Computed values

## non-crystalline Si3N4 with 4.3 surface NH2 and 4.3 surface NH per square nanometer, reaction N-H* + Ru(EtCp)2 → N-Ru(EtCp)* + EtCpH (Ru(EtCp)2 = bis(ethylcyclopentadienyl)ruthenium) at a full inhibitor layer of hexafluoroacetylacetone (enol) (bound by Hhfac + NH2* → C5HO2F6* + NH3; 1.7 per nm²), supercell area 1.16 nm², p_gas = 10 Pa
transition-state theory on r²SCAN+rVV10 results
remark: not checked against measurements; its edge-sharing tetrahedra may be unusually reactive; one patch of a glass that a learned potential made; the slab has a lower form; with estimated vibrations
log10 of the rate coefficient for desorption of the gaseous product in s⁻¹ at 250 °C: 5.8
log10 of the reactive sticking coefficient at 250 °C: -32.5

## amorphous SiO2 with 4.1 OH per nm², reaction O-H* + SiMe2(tBu)(NMe2) → O-SiMe2(tBu)* + HNMe2 (SiMe2(tBu)(NMe2) = (tert-butyl)(dimethylamino)dimethylsilane), 1.45 nm² cell, gas at 10 Pa
transition-state theory on ωB97M-V//r²SCAN+rVV10 results
remark: not checked against measurements; one patch of a glass that a learned potential made; the slab has a lower form
log10 of the rate coefficient for desorption of the gaseous product in s⁻¹ at 250 °C: 13.0